Computed values

With DFT-r2SCAN, we obtain for Ta4Ni9Li10O24 (space group P1, no. 1) a magnetic moment per atom of 0.0 μ_B/atom.
Calculations on Y11Ge10 (space group I4/mmm) with DFT-r2SCAN yield a magnetic moment per atom of 0.0 μ_B/atom.
Calculations on Bi2AgY6 (space group P-62m, no. 189) with DFT-r2SCAN yield a magnetic moment per atom of 0.6 μ_B/atom.
Calculations on Al12Sc35N25 (space group C2/m, no. 12) with DFT-r2SCAN yield a magnetic moment per atom of 0.0 μ_B/atom.